DFT results

- Ge$_{2}$La$_{6}$SSe$_{3}$ (C2): GGA-PBEsol formation energy -1.71 eV atom⁻¹
- CrCu$_{2}$S$_{4}$ (P$\bar{4}$2m): rVV10 formation energy -0.48 eV atom⁻¹
- Al$_{2}$CaLa (Fm$\bar{3}$m): OFR2 formation energy -0.31 eV atom⁻¹
- BaGa$_{2}$Ni$_{2}$ (I4/mmm): SevenNet-0 (machine-learned potential) formation energy -0.29 eV atom⁻¹
- Sn3TeS3Se2 (Cm): r2SCAN+D3(BJ) formation energy -0.43 eV atom⁻¹
- Ti2CSi (P63/mmc): GGA-PBEsol formation energy -0.90 eV atom⁻¹
- Bi$_{2}$P$_{2}$Sc$_{3}$Ti (P3m1): r²SCAN formation energy -1.13 eV atom⁻¹
- CaK$_{2}$Te$_{4}$Zn$_{2}$ (C2/m): r²SCAN formation energy -1.12 eV atom⁻¹
- Zr3Te (Pm-3m): HSE (remark: doubtful: it includes the strain energy of another functional's geometry) formation energy -0.39 eV atom⁻¹
- Al$_{3}$As$_{3}$InSb (P3m1): r²SCAN formation energy -0.44 eV atom⁻¹
- AsGa$_{2}$InN$_{2}$ (P3m1): HSE (remark: doubtful: it includes the strain energy of another functional's geometry) formation energy -0.04 eV atom⁻¹
- MgZn3S2Se2 (R3m): WC formation energy -0.84 eV atom⁻¹
- CdHgTe$_{4}$Zn$_{2}$ (P$\bar{4}$2m): MS2 (remark: doubtful: it includes the strain energy of another functional's geometry) formation energy -0.33 eV atom⁻¹
- Ag$_{2}$RuW (I$\bar{4}$m2): LDA (remark: doubtful: it includes the strain energy of another functional's geometry) formation energy 0.54 eV atom⁻¹
- FeNiSi$_{8}$ (Cmmm): r²SCAN formation energy -0.05 eV atom⁻¹
- Rb2Li2SnO4 (C2/m): HSE (remark: doubtful: it includes the strain energy of another functional's geometry) formation energy -1.66 eV atom⁻¹